DFT results

Within PBEsol, RbTaSCl₄ (space group C2, No. 5) ((010) plane strained biaxially by +2%, remaining dimensions unchanged) is found to have a calculated smallest valence-to-conduction band gap at the same k-point of 2.473 eV.